Mo2/MoS₂ monolayer, freestanding, with 1 in 16 top S atoms vacant, most stable cluster geometry obtained, surface reaction not included | rev-vdW-DF2 (remark: the same calculation in r2SCAN+rVV10 missed its lab check; each separated part has a vacancy of its own; rests on an intact structure that is metastable against reacting with the surface; the flat form isn't level) | −E_form per atom of the adsorbed cluster, relative to isolated adatoms (positive = stable) 0.20 eV | energy cost of splitting off one atom as an isolated adatom 0.41 eV
aluminium nitride (AlN), interstitial Ti atom | r²SCAN with HSE06 band edges (remark: a lower state may be missing; less sure for a partly filled d or f shell; the host's gap may be too narrow) | ε(2+/+) − E_v 3.74 eV | E_c − ε(2+/+) 1.86 eV | ε(+/0) − E_v 4.90 eV | E_c − ε(+/0) 0.69 eV
(312) twin boundary in rutile SnO2 | r2SCAN meta-GGA (remark: not checked against measurements) | bulk cleavage energy on the grain boundary planes 4.09 J/m^2
gaseous SnH(NH2)⁺, doublet, cation of: amidohydridotin | ωB97X-D3(BJ) | Sn–H distance (center to ligand) 1.726 Å | distance between the tin and nitrogen atoms 1.932 Å | angle between the Sn–H and Sn–N bonds 116 degrees
aqueous cleavage of the Si-C bond of Si(OH)3-CH=CH2 (a cluster model of a low-k film, as made or after a plasma) by HF2⁻, microsolvated by 3 extra waters, 1 mol/L etchant, associative route | ωB97M-V/C-PCM//B3LYP-D4 (remark: this method missed its lab check) | Gibbs free energy of activation ΔG‡ at 25 °C for the greatest climb from the reactants or any previously reached minimum 127.4 kJ mol⁻¹ | log10(k_Eyring/s⁻¹) per bond at 25 °C with 1 mol/L etchant -9.5
t-phase ZrO₂ (P42/nmc) with 6.25% Bi (cation-site basis) and 1.56% compensating O vacancies (O-site basis), zero stress, one Zr₃₀Bi₂O₆₃ special quasirandom structure (SQS) | HSE06 on r²SCAN+rVV10 geometries (remark: not checked against measurements) | ΔE_HOMO relative to the polar Pca2_1 phase, aligned at the anions -0.25 eV | CBM relative to the polar Pca21 phase's CBM, anion-aligned 0.56 eV
polar orthorhombic (Pca21) HfO₂ with La on 6.25% of the cation sites and compensating vacancies on 1.56% of the O sites, zero stress, single Hf₃₀La₂O₆₃ SQS, lowest-energy unconstrained switching path found, 32 f.u. reversed | GGA-PBEsol (remark: not checked against measurements) | ferroelectric switching barrier 44.7 meV per formula unit
bilayer MoSSe with the Se–Se interface (S–Mo–Se/Se–Mo–S) and AbA BcB stacking, registry given bottom first, anions in caps, symmetric dual-gate FET doping, electronic T = 300 K, frozen ions | rev-vdW-DF2 (remark: not checked against measurements) | carrier density in layer 1 from the bottom normalized to the total of 0.3×10¹³ electrons/cm² 0.56 | carrier density in layer 2 from the bottom normalized to the total of 0.3×10¹³ electrons/cm² 0.44 | carrier density in layer 1 from the bottom normalized to the total of 1×10¹³ electrons/cm² 0.56 | carrier density in layer 2 from the bottom normalized to the total of 1×10¹³ electrons/cm² 0.44 | carrier density in layer 1 from the bottom normalized to the total of 3×10¹³ electrons/cm² 0.55 | carrier density in layer 2 from the bottom normalized to the total of 3×10¹³ electrons/cm² 0.45
aqueous cleavage of the Si-N bond of SiF3-NHSiH3 (a cluster model of silicon nitride) by water (helped by acetic acid), microsolvated by 3 extra waters, 1 mol/L etchant, associative route | PBE0-D3(BJ)/SMD//B3LYP-D4 (remark: this method missed its lab check) | free energy of the pre-reaction complex with respect to the isolated reactants at 25 °C 19.7 kJ mol⁻¹ | ΔG(INT1, adduct) at 25 °C relative to separated reactants 5.1 kJ mol⁻¹ | Gibbs free energy change from the separated reactants to the second intermediate, an adduct, at 25 °C 7.1 kJ mol⁻¹ | Gibbs free energy change at 25 °C from the separated reactants to the third transition state (2 H transfers) 16.3 kJ mol⁻¹ | relative Gibbs energy of intermediate 3 (adduct, 25 °C, separated reactants = 0) -13.3 kJ mol⁻¹ | Gibbs free energy of the product complex relative to the separated reactants at 25 °C -41.5 kJ mol⁻¹
SiGe (F-43m) with Ga on 1.56% of the Ge sites (3.7×10²⁰ cm⁻³), ordered alloy, periodic array of neutral dopants, at the undoped r2SCAN lattice, site symmetry -43m | r2SCAN meta-GGA (remark: not checked against measurements) | mean bond distance between the gallium atom and its first neighbours 2.381 Å | Ga displacement from the substitutional site 0.00 Å | mean bond distance between the atom to be replaced and its first neighbours in the perfect host crystal 2.402 Å
underdense amorphous InGaZnO₄ of density 5.24 g/cm³, In atom (bonded to 5 O at 2.06 to 2.26 Å), no defects, quench #1 | r²SCAN with semicore states (remark: such values missed their lab check, which had only other elements; a learned potential made the glass) | ¹¹⁵In quadrupole coupling C_Q (eQV_zz/h) 276 MHz
hydroxylated α-cristobalite SiO₂(101) (single silanols, 4.9 OH/nm²), band of the N-C stretch of CH3 bonded to N (mixed with the skeletal bend at Hf bonded to three N and two O; N-C stretch of CH2 bonded to C and N; one mode per cell) at the reacting site after the step O-H* + Hf(NEtMe)4 → O-Hf(NEtMe)3* + HNEtMe, A_cell = 1.6 nm² | r²SCAN+rVV10 (remark: the product may have lower forms) | average interatomic distance in the bonds that stretch 1.451 Å | Cartesian IFC between the bonded atoms in the bond direction 20.0 eV/Å² | relative weight of the specified vibration in the band 31 %